Simulation summary

- Au6Se6Te in No. 166: SevenNet-l3i5 (machine-learned potential) (remark: doubtful: the cell is unstable against strain in DFT) shear modulus (Hill average) 12.93 GPa, Young's modulus (Hill average) 36.24 GPa, elastic constant C11 82.25 GPa, elastic constant C12 56.02 GPa, elastic constant C13 53.21 GPa, elastic constant C33 66.46 GPa